Simulation summary

Calculations on AuBr2CuI4Rb2 (space group Fmmm, orthorhombic) with r2SCAN (remark: doubtful: the cell and its end members may not have kept one structure) yield a ΔH_mix relative to Rb2CuAuI6 (I4/mmm) and Rb2CuAuBr6 (I4/mmm) of 14.91 meV atom⁻¹.